DFT results

compound  space group  system  functional  chroma C*  share of sunlight that a flat surface absorbs [%]  share of daylight that a film 10 nm thick passes [%]  width of the hyperbolic range of photon energy [eV]
Pt2Te3  R-3m  wavelength: 633, thickness: 10  r²SCAN  8  34  21  0.00
LuPtGe  Pnma  wavelength: 633, thickness: 10  r²SCAN  4  49  33  0.00
PdSn2  Fm-3m, no. 225  wavelength: 633, thickness: 10  r²SCAN  5  33  16  0.00